compound  case  method  remark  net number of Rh atoms deposited per unit area per cycle at 400 °C [atoms/nm²]
Rh(C₂H₄)₂(acac)/purge/CH₃OH/purge cycle for thermal ALD of Rh on Rh(111)  doses: 10 Pa for 2 s then 100 Pa for 10 s, with 5 s purges, acac: acetylacetonate  a mean-field microkinetic model on r²SCAN+rVV10//rev-vdW-DF2 (worse than guessing on published processes)  this model missed its lab check; the model has no sink for the precursor's carbon, so any that stays limits growth; saturation is unsure, as dense layers rebuild the surface; the slab's lower magnetic state isn't used; self-limited growth, with solid C favoured  0.16